crystal & space group & theory & formation energy [eV/atom] \\
\hline
Hf3WC4 (hafnium tungsten carbide) & Pm-3m & DFT (r2SCAN) & -0.7 \\
Mg2HgTe3 (magnesium mercury telluride) & Cmc21 & r2SCAN+rVV10 & -0.7 \\
Lu2CrO6 (lutetium chromium oxide) & I-42m & DFT (r2SCAN) & -3.0 \\
Na2Be5O6 (sodium beryllium oxide) & P-4m2 & DFT (r2SCAN) & -2.5 \\
Mg24Ti5RuN24 (magnesium titanium ruthenium nitride) & P1 & r2SCANh & -1.1 \\
BaCaSiO4 & P212121 & PBE0 & -3.1 \\
Ca2PdAu intermetallic & P4/mmm & DFT (r2SCAN) & -0.7 \\
La10Cu7O22 (lanthanum copper oxide) & Cmmm & r2SCAN+U+rVV10 & -2.7 \\
Pa3Ge & Pm-3m & DFT (r2SCAN) & -0.3 \\
Cu4WO5 (copper tungsten oxide) & I4 & r2SCAN+U+rVV10 & -1.1 \\
Sn5Te6 & R-3m & r2SCAN+rVV10 & -0.3 \\
Sc11Mg4Hf5As20 (scandium magnesium hafnium arsenide) & I4/m & DFT (r2SCAN) & -1.3 \\
NbMn2Co4Sn4 intermetallic & P4/mmm & DFT (r2SCAN) & 0.1 \\
Li2PbCd13Se16 (lithium lead cadmium selenide) & I-42m & r2SCAN+rVV10 & -0.7 \\
La3TiSb5 (lanthanum titanium antimonide) & P63/mcm & r2SCAN+rVV10 & -1.2 \\
CaMg5Ni2O8 (calcium magnesium nickel oxide) & I4/mmm & r2SCAN+U+rVV10 & -2.6 \\